added Na atom in a-Sc2O3, q = +1, midgap Fermi level, mean over the most stable site in each supercell | HSE06 on r2SCAN geometries (remark: not checked against measurements; a learned potential made the glass) | solution energy (against a free Na atom): -2.04 eV
AlClF2* → AlClF* + F* on Al/Ru-terminated RuAl(110) | optB88-vdW//rev-vdW-DF2 (remark: the same calculation in rev-vdW-DF2 missed its lab check; the top lies below the separated reactants or products) | activation barrier from the adsorbed reactant: 0.52 eV | energy of the transition state relative to the gas-phase reactant: -1.51 eV
AlN(0001), with three F for every four top Al atoms, surface Al atom (bonded to 3 N, and to Cl of the adsorbate; 1.9 Å below the adsorbate-free surface's top heavy atom) beside reacted SiH2Cl2 (split into ClH2Si (on Al and F) and Cl (on Al)), coverage 1.00 per nm² | r2SCAN ΔSCF on r2SCAN+rVV10 geometries (remark: its lab check passed, but had no case like this; the slab has an unscreened polarization field; the slab's own field lowers the top's lines by roughly 0.55 eV against the substrate's; other products may be lower) | core-level Al 2p3/2 binding-energy shift (relative to the substrate's own line): 0.49 eV | initial-state part of the Al 2p3/2 shift (relative to the substrate's own line): 0.39 eV
diamond cubic Si, Be(Si), charge -1, spin 1/2, about Cs symmetry, nucleus: Si with 4 Si at 2.36 to 2.37 Å, 3.91 Å from the atom with the most spin | r2SCAN on HSE06 geometries (remark: probably depends on the cell's size) | net spin on the atom (in its Voronoi cell): 0.022 electrons
GaN(10-10), with one F on each top Ga and one H on each top N, N atom (in C8H25HfN4; bonded to H, 2 C and Hf; donating an H bond to N) of reacted Hf(NMe2)4 (turned into C8H25HfN4 (with H from the slab, on F)), adsorbed at a surface density of 1.01 × 10¹⁴ per cm² | PBEsol ΔSCF on r2SCAN+rVV10 geometries (remark: its lab check passed, but had no case like this; other products may be lower) | core-level N 1s binding energy (from the vacuum level of the adsorbate-free surface, calibrated to one measured line): 405.38 eV | core-level N 1s binding-energy shift (relative to the substrate's own line): 1.54 eV
zinc-blende InP [F-43m], Bi on In's site, net spin 1 μB at charge +1 and 0 μB at charge 0 | HISS (remark: such values missed their lab check) | emission width at 0 K (electron capture at charge +1): 0.16 eV | emission width at 0 K (hole capture at charge 0): 0.15 eV
amorphous In-Zn oxide (In:Zn = 5:1), O atom (bonded to 3 In and 1 Zn; to 3 In without the defect; 3.32 Å from the defect) at interstitial H (charge -1; as H on metal; nearest metals In at 1.9 Å, In at 2.0 Å, Zn at 2.7 Å, In at 2.9 Å and In at 3.5 Å) | HSE06 on r2SCAN geometries (remark: such values missed their lab check; a learned potential made the glass; usually not the lowest form at this charge; includes a lasting rearrangement of the glass) | quadrupole coupling C_Q of ¹⁷O: -3.34 MHz
amorphous Ga-Zn-O with Ga:Zn = 1:2, Ga atom (bonded to 4 O; 3.44 Å from the defect) at an O vacancy (charge 0; the missing O was bonded to 2 Ga and 1 Zn; nearest metals Zn at 1.5 Å, Ga at 1.9 Å, Ga at 2.4 Å, Zn at 3.2 Å and Zn at 3.4 Å) | HSE06 on r2SCAN geometries (remark: such values missed their lab check; a learned potential made the glass; the sign means little, as η is near 1) | quadrupole coupling C_Q of ⁷¹Ga: -8.5 MHz
amorphous In-Ga-Zn oxide (In:Ga:Zn = 3:1:1), O atom (bonded to 3 In and 1 Ga; 3.73 Å from the defect) at an O vacancy with one H 2.9 Å away (charge -1; as H on metal; the missing O was bonded to 2 In, 1 Ga and 1 Zn; the metals nearest to the vacant site are Ga at 1.4 Å, In at 2.0 Å, In at 2.2 Å, Zn at 2.4 Å and Ga at 3.2 Å) | LAK on r2SCAN geometries (remark: such values missed their lab check; a learned potential made the glass; the structure isn't a minimum in HSE06; it may ionize in a larger cell; metals trap two of the electrons, and in HSE06 such forms are almost never as stable as charge +1) | quadrupole coupling C_Q of ¹⁷O: -2.17 MHz
low-density amorphous InGaZnO4 (5.53 g/cm³), O atom (bonded to 1 In, 1 Ga and 1 Zn; 3.84 Å from the defect) at interstitial H (charge +1; as a hydroxyl; nearest metals Zn at 2.4 Å, Ga at 2.7 Å, Zn at 2.8 Å, Ga at 2.8 Å and Zn at 2.9 Å) | LAK on r2SCAN geometries (remark: such values missed their lab check; a learned potential made the glass) | quadrupole coupling C_Q of ¹⁷O: 5.31 MHz
vacancy-mediated diffusion of substitutional Ti paired with a vacancy on the Ni sublattice along the Σ3 (112)[1-10] symmetric tilt boundary of CsCl-type NiAl | RPBE (remark: not checked against measurements; may depend on the cell's width) | segregation energy from the same defect in bulk NiAl (negative if bound): -0.63 eV
bare NiSi(010), in the setting Pnma, whose b is the shortest axis, surface Si atom (bonded to 4 Ni and Si, and to N of the adsorbate; level with the adsorbate-free surface's top heavy atom) beside intact adsorbed SiH3(NMe2), coverage 0.89 per nm² | r2SCAN on r2SCAN+rVV10 geometries (remark: the thin slab distorts; the surface is metastable, as it has a lower form) | Bader charge of Si (ground state): 0.78 e | Bader charge of Si (with the core hole, counting its charge): 0.03 e
a bilayer of HfSSe (S-Hf-Se from the bottom) on HfS2 in AbC BcA stacking, sites lettered from the bottom, anions in capitals, strained to a common lattice | LDA (remark: not checked against measurements) | valence band maximum relative to the vacuum above: -5.740 eV | conduction band minimum relative to the vacuum above: -5.556 eV
TaN [P-6m2], free-standing 1.3 nm thick (0001) film, 9 atomic layers, both faces Ta-terminated, with 6.7 O atoms/nm² adsorbed in an ordered layer on the top face, 300 K, current along [1-100] | PBEsol on rescaled r2SCAN geometries (remark: not checked against measurements; a slightly lower magnetic state may exist) | ballistic conductance per width: 7.64 G₀/nm | ballistic conductance per cross-sectional area: 0.458 ×10¹⁵ S/m² | ratio to the bulk's ballistic conductance per area: 9.87 | ratio to the bulk's conductivity (at the same constant relaxation time): 9.28
amorphous 5:1:6 indium-gallium-zinc oxide, Zn atom (bonded to 4 O; 2.68 Å from the defect) at an O vacancy with one H 2.1 Å away (charge -1; as H on metal; the missing O was bonded to 2 In and 2 Zn; the metals nearest to the vacant site are In at 1.4 Å, Zn at 2.2 Å, Zn at 2.6 Å, Zn at 2.7 Å and In at 2.7 Å) | r²SCAN (remark: such values missed their lab check; a learned potential made the glass; the structure isn't a minimum in HSE06; it may ionize in a larger cell; metals trap two of the electrons, and in HSE06 such forms are almost never as stable as charge +1; the sign means little, as η is near 1) | quadrupole coupling C_Q of ⁶⁷Zn: 12.6 MHz | field-gradient asymmetry η: 0.98
MgZnO2 (Pmc21) with Al replacing 6.25% of the Zn atoms, i.e. 1.3×10²¹ Al atoms per cm³, ordered alloy, periodic array of neutral dopants, at the undoped r2SCAN lattice, site symmetry m | r²SCAN (remark: not checked against measurements) | mean nearest-neighbor distance of Al: 1.793 Å | shortest nearest-neighbor distance of Al: 1.789 Å | longest nearest-neighbor distance of Al: 1.797 Å | displacement of Al from the lattice site: 0.01 Å | mean nearest-neighbor distance of the replaced atom in the undoped host: 1.982 Å